Simulation summary

Compound, Space group, Functional, Result
barium scandium bismuth sulfide (Ba₂Sc₂Bi₂S), "I4/mmm, #139", r²SCAN+rVV10, "bare plasma frequency ω_pl 2.03 eV; rms electron group velocity at E_F 2.32 ×10⁵ m/s; figure of merit ρ_0λ 32.5 ×10⁻¹⁶ Ω m²; ω_p,min 1.51 eV; maximum plasma frequency 2.24 eV; resistivity scaling figure of merit ρλ for the best axis 27.7 ×10⁻¹⁶ Ω m²"
intermetallic Ir₂AuBe₃, "P4/mmm, #123", r²SCAN, "bare plasma frequency ω_pl 6.68 eV; rms electron group velocity at E_F 10.8 ×10⁵ m/s; figure of merit ρ_0λ 12.2 ×10⁻¹⁶ Ω m²; ω_p,min 5.39 eV; maximum plasma frequency 7.24 eV; resistivity scaling figure of merit ρλ for the best axis 10.1 ×10⁻¹⁶ Ω m²"
intermetallic Ca₂RhAg, "P4/mmm, #123", r²SCAN, "bare plasma frequency ω_pl 4.18 eV; rms electron group velocity at E_F 7.58 ×10⁵ m/s; figure of merit ρ_0λ 22.4 ×10⁻¹⁶ Ω m²; ω_p,min 3.93 eV; maximum plasma frequency 4.64 eV; resistivity scaling figure of merit ρλ for the best axis 19.8 ×10⁻¹⁶ Ω m²"
Mg6PdPt, R-3m, r²SCAN, "bare plasma frequency ω_pl 6.90 eV; rms electron group velocity at E_F 9.96 ×10⁵ m/s; figure of merit ρ_0λ 10.7 ×10⁻¹⁶ Ω m²; ω_p,min 6.56 eV; maximum plasma frequency 7.07 eV; resistivity scaling figure of merit ρλ for the best axis 10.1 ×10⁻¹⁶ Ω m²"
Y2AgC, P21/m, r²SCAN, "bare plasma frequency ω_pl 3.37 eV; rms electron group velocity at E_F 4.31 ×10⁵ m/s; figure of merit ρ_0λ 20.3 ×10⁻¹⁶ Ω m²; ω_p,min 2.46 eV; maximum plasma frequency 3.85 eV; resistivity scaling figure of merit ρλ for the best axis 16.3 ×10⁻¹⁶ Ω m²"
intermetallic HfCoIrZn, "F4̄3m, #216", r²SCAN, bare plasma frequency ω_pl 2.96 eV; rms electron group velocity at E_F 3.76 ×10⁵ m/s; figure of merit ρ_0λ 22.5 ×10⁻¹⁶ Ω m²
intermetallic Nb₂RhPt, "P4/mmm, #123", r²SCAN, "bare plasma frequency ω_pl 6.96 eV; rms electron group velocity at E_F 6.44 ×10⁵ m/s; figure of merit ρ_0λ 6.99 ×10⁻¹⁶ Ω m²; ω_p,min 6.86 eV; maximum plasma frequency 7.16 eV; resistivity scaling figure of merit ρλ for the best axis 6.83 ×10⁻¹⁶ Ω m²"
intermetallic Ti₃NiPd₃, "C2/m, #12", r²SCAN, "bare plasma frequency ω_pl 2.23 eV; rms electron group velocity at E_F 1.92 ×10⁵ m/s; figure of merit ρ_0λ 20.8 ×10⁻¹⁶ Ω m²; ω_p,min 2.05 eV; maximum plasma frequency 2.48 eV; resistivity scaling figure of merit ρλ for the best axis 17.8 ×10⁻¹⁶ Ω m²"
lanthanum iron ruthenium germanide (LaFeRuGe₂), "I4̄m2, #119", r²SCAN, "bare plasma frequency ω_pl 2.21 eV; rms electron group velocity at E_F 2.60 ×10⁵ m/s; figure of merit ρ_0λ 28.2 ×10⁻¹⁶ Ω m²; ω_p,min 2.18 eV; maximum plasma frequency 2.23 eV; resistivity scaling figure of merit ρλ for the best axis 27.3 ×10⁻¹⁶ Ω m²"
Pt9ZnGa2, P4/mmm, r²SCAN, "bare plasma frequency ω_pl 4.80 eV; rms electron group velocity at E_F 4.22 ×10⁵ m/s; figure of merit ρ_0λ 9.78 ×10⁻¹⁶ Ω m²; ω_p,min 4.44 eV; maximum plasma frequency 4.98 eV; resistivity scaling figure of merit ρλ for the best axis 9.10 ×10⁻¹⁶ Ω m²"
Cu4TeSeS2, I-4, r²SCAN, "bare plasma frequency ω_pl 3.96 eV; rms electron group velocity at E_F 4.03 ×10⁵ m/s; figure of merit ρ_0λ 14.3 ×10⁻¹⁶ Ω m²; ω_p,min 3.87 eV; maximum plasma frequency 4.15 eV; resistivity scaling figure of merit ρλ for the best axis 13.3 ×10⁻¹⁶ Ω m²"
intermetallic PdCuAuAl, "F4̄3m, #216", r²SCAN, bare plasma frequency ω_pl 8.66 eV; rms electron group velocity at E_F 11.6 ×10⁵ m/s; figure of merit ρ_0λ 7.60 ×10⁻¹⁶ Ω m²
silver bismuth oxide (AgBiO₃), "Cmmm, #65", r²SCAN, "bare plasma frequency ω_pl 2.25 eV; rms electron group velocity at E_F 3.82 ×10⁵ m/s; figure of merit ρ_0λ 38.3 ×10⁻¹⁶ Ω m²; ω_p,min 1.97 eV; maximum plasma frequency 2.42 eV; resistivity scaling figure of merit ρλ for the best axis 33.4 ×10⁻¹⁶ Ω m²"
intermetallic Fe₃RhIr₂, "Cmmm, #65", r²SCAN, "bare plasma frequency ω_pl 1.95 eV; rms electron group velocity at E_F 2.77 ×10⁵ m/s; figure of merit ρ_0λ 42.9 ×10⁻¹⁶ Ω m²; ω_p,min 1.74 eV; maximum plasma frequency 2.29 eV; resistivity scaling figure of merit ρλ for the best axis 27.6 ×10⁻¹⁶ Ω m²"
strontium nickel copper antimonide (Sr₂Ni₃CuSb₄), "P4̄m2, #115", r²SCAN, "bare plasma frequency ω_pl 3.90 eV; rms electron group velocity at E_F 5.05 ×10⁵ m/s; figure of merit ρ_0λ 17.5 ×10⁻¹⁶ Ω m²; ω_p,min 3.18 eV; maximum plasma frequency 4.22 eV; resistivity scaling figure of merit ρλ for the best axis 15.0 ×10⁻¹⁶ Ω m²"
vanadium ruthenium germanide (V₂RuGe), "P2₁/m, #11", r²SCAN, "bare plasma frequency ω_pl 3.33 eV; rms electron group velocity at E_F 2.90 ×10⁵ m/s; figure of merit ρ_0λ 14.1 ×10⁻¹⁶ Ω m²; ω_p,min 2.05 eV; maximum plasma frequency 4.51 eV; resistivity scaling figure of merit ρλ for the best axis 8.02 ×10⁻¹⁶ Ω m²"
BaMgGa4, P6/mmm, r²SCAN, "bare plasma frequency ω_pl 5.90 eV; rms electron group velocity at E_F 7.90 ×10⁵ m/s; figure of merit ρ_0λ 12.2 ×10⁻¹⁶ Ω m²; ω_p,min 3.49 eV; maximum plasma frequency 6.80 eV; resistivity scaling figure of merit ρλ for the best axis 9.60 ×10⁻¹⁶ Ω m²"
barium vanadium oxide (BaV₇O₉), "P4/mmm, #123", r²SCAN+U, "bare plasma frequency ω_pl 1.54 eV; rms electron group velocity at E_F 2.87 ×10⁵ m/s; figure of merit ρ_0λ 60.8 ×10⁻¹⁶ Ω m²; ω_p,min 0.01 eV; maximum plasma frequency 1.89 eV; resistivity scaling figure of merit ρλ for the best axis 40.5 ×10⁻¹⁶ Ω m²"
intermetallic SrMg₄Cu, "Pmma, #51", r²SCAN, "bare plasma frequency ω_pl 4.53 eV; rms electron group velocity at E_F 6.41 ×10⁵ m/s; figure of merit ρ_0λ 16.6 ×10⁻¹⁶ Ω m²; ω_p,min 3.13 eV; maximum plasma frequency 5.35 eV; resistivity scaling figure of merit ρλ for the best axis 12.4 ×10⁻¹⁶ Ω m²"
strontium silver nitride (Sr₈Ag₂N), "C2/m, #12", r²SCAN+rVV10, "bare plasma frequency ω_pl 1.52 eV; rms electron group velocity at E_F 2.58 ×10⁵ m/s; figure of merit ρ_0λ 61.0 ×10⁻¹⁶ Ω m²; ω_p,min 1.35 eV; maximum plasma frequency 1.66 eV; resistivity scaling figure of merit ρλ for the best axis 53.0 ×10⁻¹⁶ Ω m²"
intermetallic FeNiCu, "P4/nmm, #129", r²SCAN, "bare plasma frequency ω_pl 4.83 eV; rms electron group velocity at E_F 3.58 ×10⁵ m/s; figure of merit ρ_0λ 8.31 ×10⁻¹⁶ Ω m²; ω_p,min 3.10 eV; maximum plasma frequency 5.49 eV; resistivity scaling figure of merit ρλ for the best axis 6.25 ×10⁻¹⁶ Ω m²"
intermetallic Mg₅In₃, "Fmmm, #69", r²SCAN, "bare plasma frequency ω_pl 7.38 eV; rms electron group velocity at E_F 11.5 ×10⁵ m/s; figure of merit ρ_0λ 11.0 ×10⁻¹⁶ Ω m²; ω_p,min 6.80 eV; maximum plasma frequency 7.97 eV; resistivity scaling figure of merit ρλ for the best axis 9.79 ×10⁻¹⁶ Ω m²"
lanthanum yttrium platinum germanide (La₂YPt₄Ge₃), "P4̄m2, #115", r²SCAN, "bare plasma frequency ω_pl 3.43 eV; rms electron group velocity at E_F 3.80 ×10⁵ m/s; figure of merit ρ_0λ 17.2 ×10⁻¹⁶ Ω m²; ω_p,min 3.15 eV; maximum plasma frequency 3.56 eV; resistivity scaling figure of merit ρλ for the best axis 15.8 ×10⁻¹⁶ Ω m²"
intermetallic Ti₅Rh₆Au, "Immm, #71", r²SCAN, "bare plasma frequency ω_pl 2.90 eV; rms electron group velocity at E_F 2.71 ×10⁵ m/s; figure of merit ρ_0λ 18.0 ×10⁻¹⁶ Ω m²; ω_p,min 2.40 eV; maximum plasma frequency 3.69 eV; resistivity scaling figure of merit ρλ for the best axis 11.2 ×10⁻¹⁶ Ω m²"